Calculated properties

Task: estimate the HISS result for missing O atom with 2 H atoms added, near the boundary of amorphous Al₂O₃ on amorphous InGaZnO₄ (distance from interface 1 into the amorphous InGaZnO₄: 1.5 Å) (remark: one site in one model; the glass itself may hold the carrier; the passivant doesn't stay bonded at the defect; includes a wider rearrangement of the stack; the same calculation in HSE06 missed its lab check).
Answer: ε(+4/+2) − E_VBM, a-InGaZnO₄ 3.03 eV

Q: What does DD-PBE0 give for a single N-for-O substitution in an amorphous InGaZnO₄ model obtained by cooling at 3 K ps⁻¹ (3-fold O site, pre-defect bonds to Ga of 1.89/1.89/1.92 Å) (remark: a learned potential made the glass; not checked against measurements, and a related check on crystals missed; one site in one model; includes a lasting rearrangement of the glass)?
A: The (+1/−1) charge transition level below the CBM is 1.17 eV and the (+1/−1) charge transition level above the VBM is 2.31 eV.

Task: estimate the CCSD(T)//ωB97X-D3(BJ) result for gaseous Al(tBu) (name: (tert-butyl)aluminium).
Answer: vertical ionization potential 7.34 eV and adiabatic IP 7.11 eV

Q: What does LAK give for YNi₂Si₂ (I4/mmm, No. 139) (cell and coordinates from the r²SCAN meta-GGA)?
A: The Fermi velocity averaged over the Fermi surface is 5.32 ×10⁵ m/s.